Relaxed structures from a DFT study of the reaction O-H* + O-Ta(NMe2)4* → (O)2Ta(NMe2)3* + HNMe2 (later ligand exchange; following O-H* + Ta(NMe2)5 → O-Ta(NMe2)4* + HNMe2; the grafted Ta is bonded to two O and one OH of the surface) on hydroxylated monoclinic HfO2(001), with 7.6 bridging OH per nm²

They can include metastable forms, forms that only their symmetry keeps from distorting, and reference structures, such as a clean host or a free molecule. Many lattices were held, and may come from another functional. Learned potentials proposed many of the starting structures, and made any amorphous part.

A slab (8 C, 39 H, 32 Hf, 4 N, 72 O and 1 Ta atoms), relaxed in r2SCAN+rVV10 with the first 36 atoms held:
156
Lattice="10.179 0 0 0 10.3684 0 0 0 30" pbc="T T F"
H 3.292 1.962 6
H 8.381 1.962 6.001
H 3.289 7.146 6
H 8.379 7.145 6
O 3.831 1.323 6.473
O 8.92 1.323 6.473
O 3.829 6.508 6.472
O 8.919 6.507 6.472
H 0.565 0.193 6.641
H 5.654 0.192 6.641
H 0.564 5.377 6.64
H 5.653 5.374 6.643
O 4.339 3.886 6.775
O 9.429 3.885 6.775
O 4.34 9.069 6.774
O 9.429 9.069 6.774
O 1.188 0.791 7.1
O 6.277 0.791 7.099
O 1.187 5.975 7.099
O 6.276 5.973 7.1
Hf 2.993 4.966 7.691
Hf 8.083 4.966 7.691
Hf 2.994 10.15 7.691
Hf 8.083 10.15 7.691
Hf 5.069 2.405 7.925
Hf 10.159 2.406 7.925
Hf 5.069 7.59 7.924
Hf 10.158 7.59 7.924
O 1.733 3.438 8.218
O 6.823 3.437 8.218
O 1.733 8.621 8.218
O 6.823 8.621 8.218
O 3.591 1.225 9.029
O 8.681 1.225 9.029
O 3.591 6.409 9.028
O 8.681 6.409 9.028
O 4.036 3.889 9.297
O 9.125 3.887 9.303
O 4.038 9.072 9.3
O 9.12 9.073 9.313
O 0.804 1.647 9.838
O 5.9 1.658 9.843
O 0.81 6.832 9.829
O 5.891 6.85 9.841
Hf 2.464 2.769 10.184
Hf 7.559 2.775 10.201
Hf 2.465 7.955 10.188
Hf 7.549 7.964 10.205
Hf 4.696 5.399 10.642
Hf 4.717 0.204 10.653
Hf 9.776 0.216 10.659
Hf 9.782 5.403 10.65
O 1.295 4.268 10.92
O 6.41 4.294 10.9
O 1.293 9.449 10.922
O 6.415 9.463 10.948
O 3.136 1.32 11.58
O 8.205 1.326 11.633
O 3.125 6.51 11.587
O 8.208 6.515 11.602
O 3.611 3.836 11.83
O 3.623 9.015 11.843
O 8.717 3.824 11.86
O 8.713 9.024 11.893
O 0.347 0.886 12.533
O 5.44 0.856 12.55
O 0.339 6.076 12.531
O 5.431 6.055 12.535
Hf 2.041 4.945 12.784
Hf 7.156 4.961 12.783
Hf 2.042 10.115 12.785
Hf 7.177 10.141 12.862
Hf 4.264 2.385 13.212
Hf 4.293 7.588 13.246
Hf 9.37 2.381 13.289
Hf 9.354 7.582 13.296
O 5.977 3.455 13.503
O 0.863 3.479 13.591
O 6.005 8.638 13.57
O 0.86 8.655 13.591
O 2.683 1.269 14.118
O 2.7 6.462 14.139
O 7.781 6.45 14.187
O 7.797 1.293 14.279
O 3.174 3.947 14.379
O 8.261 3.959 14.396
O 3.159 9.111 14.373
O 8.3 9.173 14.506
O 4.96 1.793 15.181
O 10.089 1.771 15.29
O 10.059 6.909 15.268
O 4.965 7.009 15.258
Hf 6.708 2.812 15.417
Hf 1.704 2.761 15.502
Hf 1.649 7.931 15.491
Hf 6.791 7.946 15.504
Hf 3.759 0.202 15.691
Hf 3.726 5.432 15.721
Hf 8.812 5.328 15.815
Hf 8.845 0.31 16.024
O 5.605 4.512 16.057
O 5.579 9.606 16.18
O 0.519 4.434 16.261
O 0.469 9.547 16.268
H 6.209 5.152 16.503
H 1.139 5.112 16.628
H 6.165 10.283 16.597
O 2.516 1.331 16.651
O 7.471 6.447 16.728
O 2.354 6.47 16.691
O 7.144 1.301 16.82
H 1.072 10.079 16.82
O 7.965 3.663 16.948
O 2.972 3.865 16.941
O 2.906 9.041 16.935
O 7.931 9.014 17.018
H 3.572 3.192 17.284
H 3.44 8.373 17.375
H 8.463 8.354 17.473
H 0.56 2.618 17.864
N 9.386 1.026 18.233
H 5.426 0.005 18.406
H 1.334 1.124 18.405
C 0.448 1.752 18.519
Ta 7.546 2.42 18.543
H 10.076 4.355 18.466
H 4.816 5.208 18.452
H 6.594 5.299 18.557
N 5.782 3.381 18.948
H 0.1 9.572 18.879
C 5.706 4.833 18.987
H 8.52 9.682 19.157
C 9.449 10.243 19.153
H 4.381 1.819 19.286
H 3.728 3.45 19.432
C 9.656 4.562 19.447
H 6.388 9.244 19.36
C 5.89 10.228 19.379
H 9.309 5.61 19.465
H 0.437 2.129 19.552
C 4.613 2.829 19.622
N 6.815 0.925 19.693
N 8.55 3.677 19.753
H 5.597 5.182 20.025
H 5.085 10.175 20.127
H 9.647 0.216 20.179
H 0.29 4.478 20.183
H 4.751 2.797 20.716
C 7.994 4.041 21.05
C 7.16 0.853 21.106
H 7.835 5.127 21.109
H 7.038 3.548 21.233
H 7.989 1.515 21.358
H 7.471 10.199 21.369
H 6.299 1.107 21.747
H 8.683 3.767 21.863

A slab (8 C, 39 H, 32 Hf, 4 N, 72 O and 1 Ta atoms), relaxed in r2SCAN+rVV10 with the first 36 atoms held:
156
Lattice="10.179 0 0 0 10.3684 0 0 0 30" pbc="T T F"
H 3.292 1.962 6
H 8.381 1.962 6.001
H 3.289 7.146 6
H 8.379 7.145 6
O 3.831 1.323 6.473
O 8.92 1.323 6.473
O 3.829 6.508 6.472
O 8.919 6.507 6.472
H 0.565 0.193 6.641
H 5.654 0.192 6.641
H 0.564 5.377 6.64
H 5.653 5.374 6.643
O 4.339 3.886 6.775
O 9.429 3.885 6.775
O 4.34 9.069 6.774
O 9.429 9.069 6.774
O 1.188 0.791 7.1
O 6.277 0.791 7.099
O 1.187 5.975 7.099
O 6.276 5.973 7.1
Hf 2.993 4.966 7.691
Hf 8.083 4.966 7.691
Hf 2.994 10.15 7.691
Hf 8.083 10.15 7.691
Hf 5.069 2.405 7.925
Hf 10.159 2.406 7.925
Hf 5.069 7.59 7.924
Hf 10.158 7.59 7.924
O 1.733 3.438 8.218
O 6.823 3.437 8.218
O 1.733 8.621 8.218
O 6.823 8.621 8.218
O 3.591 1.225 9.029
O 8.681 1.225 9.029
O 3.591 6.409 9.028
O 8.681 6.409 9.028
O 4.037 3.889 9.296
O 9.123 3.887 9.305
O 4.038 9.071 9.301
O 9.12 9.074 9.313
O 0.805 1.648 9.837
O 5.902 1.654 9.84
O 0.81 6.832 9.83
O 5.894 6.846 9.838
Hf 2.465 2.769 10.184
Hf 7.558 2.775 10.201
Hf 2.464 7.956 10.189
Hf 7.549 7.964 10.204
Hf 4.696 5.399 10.642
Hf 4.716 0.205 10.653
Hf 9.778 0.217 10.658
Hf 9.781 5.404 10.651
O 1.294 4.268 10.92
O 6.406 4.289 10.908
O 1.294 9.452 10.922
O 6.41 9.457 10.953
O 3.137 1.321 11.579
O 8.206 1.328 11.633
O 3.126 6.51 11.585
O 8.208 6.516 11.601
O 3.613 3.836 11.828
O 3.623 9.017 11.844
O 8.715 3.827 11.865
O 8.712 9.025 11.89
O 0.346 0.886 12.535
O 5.446 0.866 12.543
O 0.339 6.075 12.532
O 5.435 6.063 12.533
Hf 2.042 4.945 12.781
Hf 7.154 4.96 12.789
Hf 2.043 10.119 12.789
Hf 7.178 10.145 12.861
Hf 4.267 2.385 13.214
Hf 4.292 7.591 13.245
Hf 9.368 2.382 13.29
Hf 9.354 7.584 13.293
O 5.975 3.461 13.522
O 0.861 3.482 13.592
O 0.863 8.654 13.589
O 5.991 8.661 13.589
O 2.691 1.27 14.117
O 2.7 6.464 14.134
O 7.782 6.453 14.183
O 7.795 1.297 14.281
O 3.176 3.947 14.371
O 8.26 3.955 14.409
O 3.161 9.111 14.378
O 8.297 9.174 14.496
O 4.972 1.78 15.182
O 10.091 1.772 15.286
O 10.055 6.914 15.27
O 4.967 7.011 15.253
Hf 6.705 2.809 15.439
Hf 1.705 2.763 15.498
Hf 1.652 7.929 15.49
Hf 6.787 7.949 15.506
Hf 3.773 0.19 15.703
Hf 3.726 5.435 15.713
Hf 8.819 5.329 15.812
Hf 8.853 0.307 16.013
O 5.6 4.514 16.069
O 0.518 4.436 16.265
O 0.477 9.548 16.257
O 5.578 9.589 16.258
H 6.208 5.16 16.505
O 2.53 1.331 16.639
H 1.134 5.101 16.656
O 7.456 6.437 16.718
O 2.361 6.47 16.689
H 6.156 10.282 16.665
O 7.158 1.282 16.83
H 1.077 10.068 16.82
O 2.975 3.864 16.918
O 2.897 9.037 16.938
O 7.969 3.674 16.973
O 7.983 8.986 16.998
H 3.61 3.196 17.205
H 8.545 8.319 17.404
H 3.429 8.381 17.398
H 0.388 2.757 17.831
N 9.397 1.018 18.214
H 1.329 1.302 18.242
C 0.411 1.852 18.445
Ta 7.587 2.42 18.548
H 4.755 5.145 18.617
H 6.529 5.245 18.567
H 8.676 5.4 18.572
H 6.743 9.654 18.634
N 5.757 3.291 18.863
H 0.343 9.735 18.937
H 3.65 3.163 19.032
C 5.689 4.732 19.037
H 8.765 9.548 19.094
C 9.579 10.262 19.148
H 4.509 1.62 19.201
H 0.101 4.882 19.176
C 4.558 2.688 19.42
C 9.205 4.946 19.412
H 0.462 2.179 19.489
C 6.476 10.009 19.626
N 8.65 3.645 19.741
H 5.38 9.932 19.743
N 6.912 1.004 19.846
H 5.692 4.991 20.11
H 9.637 0.254 20.185
H 9.096 5.631 20.265
H 6.916 9.322 20.366
H 4.51 2.82 20.512
C 9.134 3.253 21.058
H 0.039 3.422 21.137
C 6.565 1.382 21.21
H 8.951 2.198 21.26
H 6.634 2.461 21.363
H 5.544 1.065 21.463
H 8.654 3.848 21.85
H 7.24 0.89 21.928

A slab (8 C, 39 H, 32 Hf, 4 N, 72 O and 1 Ta atoms), relaxed in r2SCAN+rVV10 with the first 36 atoms held:
156
Lattice="10.179 0 0 0 10.3684 0 0 0 30" pbc="T T F"
H 3.292 1.962 6
H 8.381 1.962 6.001
H 3.289 7.146 6
H 8.379 7.145 6
O 3.831 1.323 6.473
O 8.92 1.323 6.473
O 3.829 6.508 6.472
O 8.919 6.507 6.472
H 0.565 0.193 6.641
H 5.654 0.192 6.641
H 0.564 5.377 6.64
H 5.653 5.374 6.643
O 4.339 3.886 6.775
O 9.429 3.885 6.775
O 4.34 9.069 6.774
O 9.429 9.069 6.774
O 1.188 0.791 7.1
O 6.277 0.791 7.099
O 1.187 5.975 7.099
O 6.276 5.973 7.1
Hf 2.993 4.966 7.691
Hf 8.083 4.966 7.691
Hf 2.994 10.15 7.691
Hf 8.083 10.15 7.691
Hf 5.069 2.405 7.925
Hf 10.159 2.406 7.925
Hf 5.069 7.59 7.924
Hf 10.158 7.59 7.924
O 1.733 3.438 8.218
O 6.823 3.437 8.218
O 1.733 8.621 8.218
O 6.823 8.621 8.218
O 3.591 1.225 9.029
O 8.681 1.225 9.029
O 3.591 6.409 9.028
O 8.681 6.409 9.028
O 4.034 3.891 9.312
O 9.126 3.886 9.311
O 4.032 9.071 9.299
O 9.125 9.07 9.299
O 0.814 1.642 9.821
O 5.894 1.66 9.839
O 0.818 6.819 9.826
O 5.891 6.844 9.848
Hf 2.461 2.773 10.195
Hf 7.546 2.785 10.203
Hf 2.467 7.949 10.189
Hf 7.558 7.953 10.191
Hf 4.693 0.215 10.643
Hf 9.778 0.22 10.642
Hf 4.71 5.395 10.666
Hf 9.797 5.395 10.657
O 6.41 4.294 10.933
O 1.285 9.434 10.927
O 6.39 9.453 10.919
O 1.302 4.254 10.96
O 3.125 1.325 11.579
O 8.209 1.33 11.591
O 3.123 6.507 11.617
O 8.224 6.502 11.594
O 3.612 9.008 11.841
O 8.701 9.01 11.849
O 3.623 3.839 11.871
O 8.715 3.846 11.879
O 0.359 0.915 12.5
O 5.422 0.866 12.531
O 0.371 6.086 12.53
O 5.424 6.045 12.576
Hf 2.072 4.958 12.832
Hf 2.042 10.129 12.777
Hf 7.13 10.118 12.79
Hf 7.17 4.961 12.856
Hf 4.296 2.408 13.252
Hf 9.356 2.401 13.252
Hf 9.33 7.548 13.255
Hf 4.263 7.58 13.263
O 6.033 3.418 13.531
O 0.863 3.51 13.619
O 0.823 8.691 13.623
O 5.933 8.664 13.591
O 2.721 1.268 14.117
O 7.794 1.268 14.142
O 7.755 6.5 14.148
O 2.687 6.477 14.229
O 3.201 3.967 14.448
O 3.144 9.124 14.365
O 8.244 9.123 14.39
O 8.327 3.967 14.498
O 10.097 1.677 15.18
O 4.991 1.777 15.246
O 10.049 6.913 15.25
O 4.917 7.016 15.323
Hf 1.625 2.741 15.459
Hf 6.796 2.749 15.469
Hf 1.621 7.932 15.458
Hf 6.777 7.894 15.495
Hf 3.751 0.206 15.7
Hf 8.82 0.186 15.74
Hf 3.799 5.412 15.874
O 5.634 4.45 16.053
Hf 8.991 5.338 16.054
O 0.484 9.583 16.304
O 5.558 9.583 16.28
O 0.54 4.168 16.493
H 6.256 5.106 16.473
H 1.129 10.25 16.641
O 2.399 1.24 16.666
O 7.478 1.254 16.687
O 7.402 6.394 16.684
H 6.185 10.216 16.696
O 2.121 6.346 16.768
O 2.935 3.706 16.921
O 2.938 8.944 16.876
O 7.987 8.989 16.919
O 7.887 3.761 17.028
H 3.7 8.369 17.02
H 3.365 2.94 17.324
H 8.575 8.359 17.344
H 8.226 3.034 17.557
H 9.896 2.412 17.74
H 0.234 7.905 17.911
H 5.527 6.966 18.115
Ta 1.663 4.929 18.216
N 3.992 5.504 18.215
N 9.857 5.861 18.219
H 3.894 7.619 18.445
H 0.686 1.132 18.483
H 4.597 3.478 18.609
C 4.572 6.791 18.631
C 9.887 7.267 18.624
C 0.239 2.12 18.651
H 5.888 4.661 18.673
H 8.857 7.626 18.766
C 4.825 4.506 18.899
N 1.255 3.099 18.989
H 7.941 5.527 19.033
H 9.031 4.141 19.195
C 8.976 5.225 19.227
H 2.776 1.675 19.312
H 9.685 2.015 19.469
H 0.19 7.391 19.599
H 4.794 6.808 19.705
H 2.538 7.451 19.772
C 2.232 2.46 19.863
H 4.698 4.582 19.99
N 1.761 5.517 20.167
H 9.254 5.552 20.234
H 2.947 3.18 20.259
C 2.314 6.79 20.606
H 1.737 1.973 20.716
H 0.635 3.975 21.072
H 3.226 6.655 21.206
H 1.591 7.317 21.248
C 1.196 4.867 21.339
H 0.525 5.548 21.883
H 1.993 4.584 22.047

A slab (8 C, 39 H, 32 Hf, 4 N, 72 O and 1 Ta atoms), relaxed in r2SCAN+rVV10 with the first 36 atoms held:
156
Lattice="10.179 0 0 0 10.3684 0 0 0 30" pbc="T T F"
H 3.292 1.962 6
H 8.381 1.962 6.001
H 3.289 7.146 6
H 8.379 7.145 6
O 3.831 1.323 6.473
O 8.92 1.324 6.473
O 3.829 6.508 6.472
O 8.919 6.507 6.472
H 0.565 0.193 6.641
H 5.654 0.192 6.641
H 0.564 5.377 6.64
H 5.653 5.374 6.643
O 4.339 3.886 6.775
O 9.429 3.885 6.775
O 4.34 9.07 6.774
O 9.429 9.07 6.774
O 1.188 0.791 7.1
O 6.277 0.791 7.099
O 1.187 5.975 7.099
O 6.276 5.973 7.1
Hf 2.993 4.966 7.691
Hf 8.083 4.966 7.691
Hf 2.994 10.15 7.691
Hf 8.083 10.15 7.691
Hf 5.069 2.406 7.925
Hf 10.158 2.406 7.924
Hf 5.069 7.59 7.924
Hf 10.158 7.59 7.924
O 1.733 3.438 8.218
O 6.823 3.437 8.218
O 1.733 8.621 8.218
O 6.823 8.621 8.218
O 3.591 1.225 9.029
O 8.681 1.225 9.029
O 3.592 6.409 9.028
O 8.681 6.409 9.028
O 4.036 3.886 9.312
O 9.124 3.891 9.312
O 4.035 9.07 9.299
O 9.122 9.071 9.298
O 5.903 1.643 9.822
O 0.805 1.66 9.839
O 0.802 6.843 9.847
O 5.907 6.821 9.827
Hf 2.456 2.785 10.203
Hf 7.55 2.773 10.195
Hf 7.557 7.949 10.189
Hf 2.469 7.953 10.191
Hf 4.689 0.22 10.642
Hf 9.783 0.215 10.642
Hf 4.707 5.395 10.657
Hf 9.799 5.395 10.666
O 1.32 4.293 10.935
O 6.376 9.436 10.926
O 1.301 9.453 10.918
O 6.393 4.256 10.959
O 3.119 1.329 11.591
O 8.214 1.325 11.578
O 3.134 6.502 11.595
O 8.213 6.508 11.617
O 3.612 9.01 11.849
O 8.702 9.008 11.84
O 3.625 3.846 11.88
O 8.713 3.839 11.872
O 0.333 0.866 12.531
O 5.448 0.914 12.499
O 5.46 6.085 12.531
O 0.335 6.045 12.576
Hf 7.162 4.957 12.831
Hf 2.041 10.118 12.79
Hf 7.132 10.13 12.776
Hf 2.081 4.961 12.856
Hf 4.266 2.4 13.253
Hf 9.386 2.408 13.253
Hf 4.242 7.548 13.256
Hf 9.352 7.581 13.261
O 0.942 3.421 13.535
O 5.954 3.508 13.617
O 0.844 8.663 13.59
O 5.914 8.69 13.621
O 2.704 1.268 14.143
O 7.811 1.268 14.116
O 2.667 6.498 14.151
O 7.778 6.477 14.228
O 8.291 3.968 14.45
O 3.155 9.123 14.39
O 8.235 9.125 14.364
O 3.238 3.967 14.499
O 5.007 1.677 15.18
O 10.08 1.777 15.247
O 4.959 6.915 15.25
O 10.007 7.015 15.324
Hf 6.715 2.742 15.459
Hf 1.707 2.75 15.471
Hf 1.688 7.894 15.496
Hf 6.711 7.932 15.458
Hf 3.73 0.187 15.741
Hf 8.84 0.207 15.699
Hf 8.887 5.413 15.873
O 0.542 4.449 16.06
Hf 3.9 5.339 16.052
O 0.468 9.584 16.279
O 5.574 9.584 16.301
O 5.631 4.171 16.488
H 1.165 5.104 16.481
H 6.218 10.251 16.639
O 7.487 1.24 16.665
O 2.388 1.255 16.688
O 2.313 6.397 16.687
H 1.095 10.217 16.694
O 7.21 6.347 16.766
O 8.026 3.706 16.923
O 8.028 8.945 16.875
O 2.897 8.991 16.92
O 2.798 3.763 17.029
H 8.791 8.37 17.018
H 8.458 2.941 17.324
H 3.484 8.36 17.345
H 3.134 3.042 17.567
H 4.796 2.424 17.739
H 5.319 7.905 17.907
H 0.43 6.97 18.124
Ta 6.754 4.928 18.217
N 9.075 5.507 18.219
N 4.77 5.86 18.221
H 8.973 7.621 18.447
H 5.763 1.135 18.468
C 5.321 2.124 18.645
H 9.684 3.483 18.614
C 9.652 6.794 18.636
C 4.797 7.267 18.623
H 0.791 4.669 18.685
H 3.767 7.623 18.765
C 9.907 4.51 18.906
N 6.343 3.096 18.983
H 2.854 5.523 19.039
H 3.949 4.14 19.204
C 3.891 5.225 19.232
H 7.864 1.667 19.282
H 4.592 2.016 19.466
H 5.281 7.395 19.597
H 9.87 6.813 19.711
C 7.324 2.446 19.845
H 7.621 7.45 19.788
H 9.775 4.585 19.996
H 8.041 3.161 20.248
N 6.851 5.509 20.172
H 4.169 5.556 20.238
C 7.396 6.784 20.618
H 6.832 1.949 20.694
H 5.736 3.955 21.068
H 8.305 6.651 21.223
C 6.293 4.847 21.34
H 6.666 7.303 21.259
H 5.621 5.522 21.891
H 7.094 4.564 22.043

A slab (8 C, 39 H, 32 Hf, 4 N, 72 O and 1 Ta atoms), relaxed in r2SCAN+rVV10 with the first 36 atoms held:
156
Lattice="10.179 0 0 0 10.3684 0 0 0 30" pbc="T T F"
H 3.292 1.962 6
H 8.381 1.962 6.001
H 3.289 7.146 6
H 8.379 7.145 6
O 3.831 1.323 6.473
O 8.92 1.324 6.473
O 3.829 6.508 6.472
O 8.919 6.507 6.472
H 0.565 0.193 6.641
H 5.654 0.192 6.641
H 0.564 5.377 6.64
H 5.653 5.374 6.643
O 4.339 3.886 6.775
O 9.429 3.885 6.775
O 4.34 9.07 6.774
O 9.429 9.07 6.774
O 1.188 0.791 7.1
O 6.277 0.791 7.099
O 1.187 5.975 7.099
O 6.276 5.973 7.1
Hf 2.993 4.966 7.691
Hf 8.083 4.966 7.691
Hf 2.994 10.15 7.691
Hf 8.083 10.15 7.691
Hf 5.069 2.406 7.925
Hf 10.158 2.406 7.924
Hf 5.069 7.59 7.924
Hf 10.158 7.59 7.924
O 1.733 3.438 8.218
O 6.823 3.437 8.218
O 1.733 8.621 8.218
O 6.823 8.621 8.218
O 3.591 1.225 9.029
O 8.681 1.225 9.029
O 3.592 6.409 9.028
O 8.681 6.409 9.028
O 4.042 3.888 9.306
O 9.119 3.892 9.318
O 4.038 9.068 9.294
O 9.119 9.07 9.301
O 5.907 1.639 9.819
O 0.803 1.666 9.837
O 0.797 6.848 9.85
O 5.91 6.818 9.826
Hf 2.459 2.784 10.194
Hf 7.545 2.779 10.201
Hf 2.471 7.949 10.186
Hf 7.557 7.95 10.194
Hf 4.692 0.216 10.635
Hf 9.782 0.218 10.641
Hf 4.718 5.392 10.66
Hf 9.792 5.399 10.668
O 1.321 4.304 10.911
O 6.372 9.424 10.938
O 1.309 9.464 10.894
O 6.397 4.256 10.975
O 3.127 1.328 11.577
O 8.208 1.333 11.59
O 3.138 6.5 11.596
O 8.207 6.515 11.636
O 3.617 9.003 11.84
O 8.699 9.018 11.848
O 3.63 3.841 11.859
O 8.709 3.853 11.891
O 0.331 0.863 12.517
O 5.453 0.909 12.488
O 5.471 6.089 12.538
O 0.336 6.048 12.569
Hf 2.068 4.946 12.826
Hf 2.044 10.12 12.765
Hf 7.13 10.128 12.786
Hf 7.178 4.963 12.873
Hf 4.288 2.401 13.236
Hf 9.364 2.399 13.254
Hf 4.245 7.545 13.25
Hf 9.349 7.58 13.269
O 0.93 3.395 13.479
O 0.855 8.662 13.549
O 5.965 3.511 13.616
O 5.904 8.698 13.65
O 2.731 1.254 14.113
O 7.779 1.267 14.142
O 2.692 6.463 14.159
O 7.768 6.483 14.288
O 3.207 3.94 14.44
O 3.163 9.117 14.376
O 8.221 9.133 14.383
O 8.29 3.963 14.516
O 5.047 1.67 15.162
O 10.086 1.719 15.186
O 4.964 6.897 15.261
O 10.015 7.059 15.26
Hf 1.695 2.702 15.402
Hf 6.75 2.763 15.469
Hf 1.673 7.945 15.478
Hf 6.698 7.921 15.467
Hf 3.753 0.192 15.715
Hf 8.83 0.204 15.724
Hf 3.735 5.372 15.942
O 0.498 4.332 15.974
Hf 8.966 5.507 16.008
O 0.48 9.645 16.242
O 5.56 9.563 16.336
O 5.479 4.138 16.417
H 0.994 4.856 16.639
O 2.279 6.471 16.649
H 1.119 10.291 16.625
O 2.402 1.251 16.654
O 7.562 1.343 16.712
H 6.194 10.175 16.759
O 7.143 6.323 16.89
O 7.996 8.93 16.893
O 2.887 9.039 16.909
O 2.708 3.772 16.958
O 7.985 3.881 17.096
H 3.471 8.387 17.302
H 3.088 3.066 17.487
H 8.33 3.062 17.484
H 8.566 8.391 17.451
H 0.099 7.976 17.662
H 4.665 2.307 17.82
N 9.793 5.933 17.942
H 5.074 7.812 17.99
Ta 6.364 4.915 18.062
N 4.462 5.782 18.212
C 0.134 7.194 18.424
H 5.75 1.117 18.544
H 9.999 3.912 18.553
C 5.236 2.072 18.72
H 1.193 7.113 18.709
C 4.477 7.177 18.651
H 3.444 7.542 18.714
N 6.196 3.126 19.014
C 10.009 4.928 18.963
H 2.578 5.397 19.05
H 7.633 7.508 19.026
H 3.677 4.018 19.147
C 3.616 5.1 19.21
H 7.776 1.761 19.296
H 9.785 7.587 19.307
H 0.809 5.052 19.447
H 4.533 1.923 19.554
H 4.898 7.267 19.657
C 7.261 2.57 19.837
H 9.259 4.97 19.773
N 6.851 5.736 19.848
C 7.429 7.062 19.997
H 7.989 3.334 20.112
H 3.923 5.394 20.222
H 8.363 7.008 20.571
H 6.753 7.731 20.551
H 6.857 2.135 20.764
H 5.959 4.312 21.123
C 6.492 5.258 21.175
H 5.852 5.991 21.689
H 7.392 5.131 21.798

A slab (8 C, 39 H, 32 Hf, 4 N, 72 O and 1 Ta atoms), relaxed in r2SCAN+rVV10 with the first 36 atoms held:
156
Lattice="10.179 0 0 0 10.3684 0 0 0 30" pbc="T T F"
H 3.292 1.962 6
H 8.381 1.962 6.001
H 3.289 7.146 6
H 8.379 7.145 6
O 3.831 1.323 6.473
O 8.92 1.324 6.473
O 3.829 6.508 6.472
O 8.919 6.507 6.472
H 0.565 0.193 6.641
H 5.654 0.192 6.641
H 0.564 5.377 6.64
H 5.653 5.374 6.643
O 4.339 3.886 6.775
O 9.429 3.885 6.775
O 4.34 9.07 6.774
O 9.429 9.07 6.774
O 1.188 0.791 7.1
O 6.277 0.791 7.099
O 1.187 5.975 7.099
O 6.276 5.973 7.1
Hf 2.993 4.966 7.691
Hf 8.083 4.966 7.691
Hf 2.994 10.15 7.691
Hf 8.083 10.15 7.691
Hf 5.069 2.406 7.925
Hf 10.158 2.406 7.924
Hf 5.069 7.59 7.924
Hf 10.158 7.59 7.924
O 1.733 3.438 8.218
O 6.823 3.437 8.218
O 1.733 8.621 8.218
O 6.823 8.621 8.218
O 3.591 1.225 9.029
O 8.681 1.225 9.029
O 3.592 6.409 9.028
O 8.681 6.409 9.028
O 4.042 3.888 9.304
O 9.122 3.893 9.313
O 4.039 9.068 9.296
O 9.119 9.068 9.299
O 5.907 1.641 9.822
O 0.798 1.674 9.843
O 5.907 6.821 9.826
O 0.792 6.861 9.858
Hf 2.456 2.791 10.195
Hf 7.55 2.778 10.198
Hf 2.473 7.95 10.19
Hf 7.556 7.949 10.194
Hf 4.694 0.216 10.637
Hf 9.787 0.211 10.637
Hf 4.71 5.395 10.659
Hf 9.794 5.398 10.666
O 1.337 4.332 10.894
O 6.374 9.426 10.937
O 1.323 9.47 10.888
O 6.396 4.261 10.959
O 3.128 1.33 11.575
O 8.211 1.329 11.589
O 3.134 6.502 11.61
O 8.212 6.516 11.631
O 3.627 8.999 11.849
O 8.7 9.015 11.849
O 3.63 3.845 11.855
O 8.711 3.847 11.875
O 0.326 0.832 12.51
O 5.444 0.899 12.501
O 5.47 6.09 12.534
O 0.328 6.035 12.592
Hf 2.071 4.95 12.832
Hf 7.171 4.959 12.845
Hf 2.059 10.128 12.767
Hf 7.126 10.123 12.791
Hf 4.27 2.405 13.234
Hf 9.378 2.378 13.232
Hf 4.256 7.546 13.27
Hf 9.358 7.589 13.27
O 0.97 3.341 13.394
O 0.872 8.661 13.547
O 5.952 3.512 13.599
O 5.932 8.67 13.655
O 2.734 1.252 14.114
O 7.764 1.261 14.141
O 2.705 6.467 14.193
O 7.798 6.457 14.275
O 3.214 3.952 14.442
O 3.18 9.125 14.391
O 8.237 9.128 14.393
O 8.267 3.94 14.472
O 10.093 1.694 15.145
O 5.043 1.701 15.179
O 5.012 6.876 15.29
O 10.02 7.094 15.291
Hf 1.654 2.788 15.405
Hf 6.734 2.782 15.451
Hf 6.743 7.906 15.479
Hf 1.675 7.993 15.478
Hf 3.734 0.24 15.726
Hf 8.822 0.23 15.723
O 0.481 4.343 15.8
Hf 9.068 5.39 15.865
Hf 3.71 5.391 15.964
O 5.567 9.557 16.303
O 0.465 9.654 16.279
O 5.521 4.196 16.418
H 1.1 10.317 16.641
O 2.393 1.314 16.659
O 7.594 1.413 16.717
O 2.326 6.578 16.697
H 6.176 10.139 16.791
O 7.991 8.973 16.931
O 2.88 9.107 16.935
O 2.702 3.828 16.989
O 7.316 6.342 16.954
O 8.066 3.936 17.118
H 3.476 8.433 17.271
H 8.652 8.395 17.326
H 8.326 3.042 17.408
H 3.103 3.077 17.439
H 0.961 5.731 17.49
H 0.347 7.958 17.835
H 4.706 2.392 17.87
Ta 6.419 4.966 18.048
N 0.057 5.861 17.97
H 5.067 7.833 18.001
N 4.486 5.793 18.225
H 5.819 1.187 18.523
H 0.085 3.849 18.574
C 0.155 7.189 18.584
C 5.313 2.137 18.741
C 4.467 7.191 18.653
H 3.428 7.539 18.68
N 6.287 3.181 19.022
C 10.139 4.838 19.016
H 3.708 4.02 19.147
H 2.63 5.415 19.131
H 9.417 7.434 19.108
H 7.441 7.721 19.094
C 3.672 5.1 19.24
H 7.872 1.81 19.267
H 0.984 7.231 19.305
H 9.164 4.911 19.502
H 4.643 1.97 19.598
H 4.857 7.295 19.67
C 7.352 2.604 19.827
H 0.736 4.974 19.781
N 6.882 5.825 19.852
C 7.309 7.204 20.045
H 8.079 3.356 20.131
H 4.019 5.368 20.247
H 8.245 7.243 20.622
H 6.57 7.767 20.634
H 6.947 2.141 20.74
H 6.111 4.313 21.11
C 6.575 5.294 21.174
H 5.89 5.967 21.711
H 7.488 5.222 21.788
